Computed values

According to optB88-vdW//rev-vdW-DF2, Ru(C2H5)Cp(CO) adsorbed on Ru(10-11) (remark: the same calculation in rev-vdW-DF2 missed its lab check; a bond is so stretched that an adsorbate may be little more than its pieces) has an E_f (vs. Ru(s), CH4(g), H2O(g), H2(g)) of 5.89 eV.
According to r²SCAN+rVV10//rev-vdW-DF2, Rh(CO)3 on Rh(111) with 4.0 preadsorbed CO per nm² (periodic surface cell of 1.01 square nanometres) (remark: the same calculation in rev-vdW-DF2 missed its lab check on clean surfaces; the slab's lower magnetic state isn't used) has an E_f (vs. Rh(s), CH4(g), H2O(g), H2(g)) of 3.83 eV and an E_ads − E_ads(clean surface), positive if weaker of 0.14 eV.